DFT results

B3PW91 predicts that Cd₂AsI (P3m1) (strained +1.5% in shear between [0001] and [1-100]) has a theoretical direct band gap of 0.831 eV.